First-principles data

With PBEsol, we obtain for PbZnH4 [P4/mmm, no. 123] (remark: doubtful: it relaxed to a cell whose proportions differ from the given one's by over 8%) a formation energy from the elements of 0.40 eV/atom. With PBE+U, we obtain for NiTlSbO4 [R-3, no. 148] a formation energy from the elements of -1.44 eV/atom. With PET-MAD-S 1.6 (machine-learned potential), we obtain for LaYOsMg [F-43m] a formation energy from the elements of -0.05 eV/atom. With PBE+D3(BJ), we obtain for ordered GaAs0.25Sb0.75 [Amm2, no. 38] a formation energy from the elements of -0.15 eV/atom. Calculations on SnGeSi2O8 [Pm] with LDA yield a formation energy from the elements of -2.40 eV/atom. With PBE+D3(BJ), we obtain for KYInTaO6 [P4mm, no. 99] a formation energy from the elements of -2.56 eV/atom. Calculations on GaTaS2Se2 [Pm, no. 6] with PBE+D3(BJ) yield a formation energy from the elements of -0.69 eV/atom. With SevenNet-0 (machine-learned potential), we obtain for HfZrTiN3 [P3m1, no. 156] a formation energy from the elements of -1.75 eV/atom.